DFT-PBEsol predicts that In2Hf2O7 (C2/m) has a lowest zone-centre optic mode frequency (negative when imaginary) of 26.92 cm^-1, a mean electronic dielectric constant ε_∞ of 3.964 and a zero-frequency electronic refractive index (directional average) of 1.991. DFT-PBE predicts that KYO2 (R-3m) (with the lattice vectors of KBiO2) (remark: doubtful) has a directionally averaged hole effective mass (harmonic mean) of 1.068 mₑ.